Simulation summary

We ran r2SCAN+SOC on Sb replacing Bi in Ti6ZnBi (space group Pm-3) (1-in-4 replacement) and found that its density of states within about 0.4 eV of the Fermi level is 1.294 states/eV per atom.
We ran PBEsol on Si4CSn3 (space group Cm) (remark: doubtful) and found that its density of states within about 0.4 eV of the Fermi level is 0.308 states/eV per atom.
We ran HSE06 on Sc replacing La in Rb2LaOsO6 (space group Fm-3m) (1-in-4 replacement) and found that its density of states within about 0.4 eV of the Fermi level is 0.406 states/eV per atom.
We ran AM05 on a neutral Li vacancy in Ba2LiOsO6 (space group Fm-3m) (40-atom cell) and found that its density of states within about 0.4 eV of the Fermi level is 0.471 states/eV per atom.
When In substituting for Co in TaCo2 (space group Fd-3m) (1 in 16) is calculated with optB88-vdW, the density of states within about 0.4 eV of the Fermi level is 1.353 states/eV per atom and the largest spin moment on one atom is 0.001 μB.
When a neutral Ta vacancy in TiTaWRu (space group P4mm) (32-atom cell) is calculated with HSE06, the density of states within about 0.4 eV of the Fermi level is 0.516 states/eV per atom.
We ran vdW-DF2 on a neutral Al-on-Mg antisite (14-fold site) in Mg3Sc4Al (space group P4/mmm) (32-atom cell) and found that its density of states within about 0.4 eV of the Fermi level is 0.942 states/eV per atom.
When substitutional Te in α-tin (1-in-32 replacement) is calculated with BEEF-vdW (remark: doubtful), the density of states within about 0.4 eV of the Fermi level is 0.240 states/eV per atom.
When a neutral Mo antisite on the Rh site (site 2 of 3) in Mo2IrRh5 (space group Amm2) (32 atoms per supercell) is calculated with HISS, the density of states within about 0.4 eV of the Fermi level is 0.514 states/eV per atom.
We ran v2-sregTM on a neutral Ru-site vacancy (14-fold site) in VRu3Si2 (space group P4/mmm) (24 atoms per supercell) and found that its density of states within about 0.4 eV of the Fermi level is 0.487 states/eV per atom, its spin polarisation near the Fermi level is 18.10 %, its net spin moment of the cell is 3.083 μB and its largest spin moment on one atom is 0.725 μB.
We ran r2SCAN+D3(BJ) on a neutral P-on-Si antisite in Nb5Si2P (space group Fmmm) (32-atom cell) and found that its density of states within about 0.4 eV of the Fermi level is 0.499 states/eV per atom.
When ZrTi5C6 (space group P-3m1) is calculated with PBEsol, the density of states within about 0.4 eV of the Fermi level is 0.166 states/eV per atom.
When a neutral Ni-site vacancy in Mg2Ni3As (space group R-3m) (24 atoms per supercell) is calculated with r2SCAN-L, the density of states within about 0.4 eV of the Fermi level is 0.503 states/eV per atom.
When Cu replacing Ni in NiAl3 (nickel trialuminide) (space group Pmmm) (1-in-8 replacement) is calculated with r2SCAN, the density of states within about 0.4 eV of the Fermi level is 0.377 states/eV per atom.
We ran PBEsol on Ru replacing Co (site 2 of 10) in Co10NiCu (space group P3m1) (x_Ru = 10%) and found that its density of states within about 0.4 eV of the Fermi level is 1.020 states/eV per atom, its spin polarisation near the Fermi level is -38.56 %, its net spin moment of the cell is 14.31 μB and its largest spin moment on one atom is 1.696 μB.
We ran PBEsol on a neutral Sc-site vacancy in ScCo4Al3 (space group P4/mmm) (32 atoms per supercell) and found that its density of states within about 0.4 eV of the Fermi level is 0.518 states/eV per atom.
We ran MS0 on CaCu5-type NdPt5 and found that its density of states within about 0.4 eV of the Fermi level is 1.065 states/eV per atom, its spin polarisation near the Fermi level is 44.43 % and its largest spin moment on one atom is 2.826 μB.
When Hf2Zr4PtAu3Ni2Al6 (space group Cm) is calculated with PBEsol, the density of states within about 0.4 eV of the Fermi level is 0.513 states/eV per atom and the energy of mixing from HfZr2Pt2NiAl3 and HfZr2Au2NiAl3 in the Amm2 structure is 2.065 meV/atom.
When orthorhombic LaTiO3 (space group Pnma) is calculated with HSE06, the density of states within about 0.4 eV of the Fermi level is 0.300 states/eV per atom.
When Cu replacing W in WRh3 (space group P63/mmc) (1-in-6 replacement) is calculated with PBEsol, the density of states within about 0.4 eV of the Fermi level is 0.815 states/eV per atom.
We ran HSE12s on Cu replacing Rh in Mg3TiRh4 (space group P4/mmm) (1-in-16 replacement) and found that its density of states within about 0.4 eV of the Fermi level is 0.261 states/eV per atom.
We ran PBEsol on Li replacing Si in Nb3Si2 (space group P4/mbm) (x_Li = 6.25%) and found that its density of states within about 0.4 eV of the Fermi level is 0.544 states/eV per atom.
When Bi substituting for Al in Pt3Al (space group I4/mcm) (1 in 8) is calculated with rMS-RPBEl, the density of states within about 0.4 eV of the Fermi level is 0.485 states/eV per atom.
We ran PBEsol on In replacing Zn (site 1 of 2) in AgZn2Ga (space group R3m) (x_In = 25%) and found that its density of states within about 0.4 eV of the Fermi level is 0.297 states/eV per atom.